Calculated properties

O9P3Rh in P-1 by r²SCAN -> VB1–VB2 splitting 0.04 eV